{"formula": "CuI", "sg": "P4/nmm", "case": "atomically thin sheet, 1 monolayer", "xc": "LDA", "VBM depth below vacuum [eV]": 4.9, "measured": "CuI (F-43m): ionisation energy = 6 eV (photoemission threshold)"}
{"formula": "Li2TaSbO6", "sg": "R3", "case": "neutral Sb vacancy, 40-atom cell, from the pure elements", "xc": "MACE-MPA-0 (machine-learned potential)", "energy of formation [eV]": 11.7}
{"formula": "GaInSTe(100)", "sg": "Pmn21", "case": "4.1 Å thick film", "xc": "PBEsol", "surface energy γ [J m⁻²]": 0.2}
{"formula": "Cd2TeS", "sg": "P-4m2", "xc": "Stillinger-Weber (force field)", "K0 [GPa]": 49}
{"formula": "VHfSe4", "sg": "P2/m", "case": "atomically thin sheet, 1 monolayer", "xc": "LDA", "work function [eV]": 5.5}
{"formula": "SnCu2Ag", "sg": "P21/m", "xc": "PBE", "mean density of states in a window of roughly ±0.2 eV centred on EF [states/eV per atom]": 0.280}
{"formula": "AlSc2N3", "sg": "P2/m", "xc": "PBE", "heat of formation [eV per atom]": -1.6}
{"formula": "Zn2Mg2TeSe3", "sg": "Fmm2", "case": "Ga_Zn, x_Ga = 25%", "xc": "PBE", "theoretical widest band gap in the vicinity of the Fermi level [eV]": 0.897, "theoretical electronic gap between occupied and empty levels [eV]": 0.000}
{"formula": "In4P3As", "sg": "I-42m", "case": "neutral V_As, 32-atom simulation cell, with respect to the elemental phases", "xc": "r²SCAN", "energy of formation [eV]": 3.1}
{"formula": "MoSSe", "sg": "P-6m2", "case": "Nb_Mo (next to 6 S), 1 of 8 replaced", "xc": "LDA", "remark": "doubtful: it includes the strain energy of another functional's geometry", "substitution energy [eV]": -0.7}
{"formula": "Rh3ScB", "sg": "R-3m", "case": "Al_B, 1 of 7 replaced", "xc": "PBEsol", "unit-cell edge length a [angstrom]": 5.818, "c-axis lattice parameter [angstrom]": 7.147, "avg. dopant–NN distance (6 neighbors) [angstrom]": 2.237, "lattice volume change on a per-atom basis [%]": 3.434}
{"formula": "SnC", "sg": "P3m1", "xc": "PBEsol", "unit-cell edge length a [angstrom]": 3.541, "c-axis lattice parameter [angstrom]": 9.017, "density [g/cm3]": 6.652, "nearest-neighbor distance averaged over all atoms [angstrom]": 1.973, "shortest interatomic contact [angstrom]": 1.546}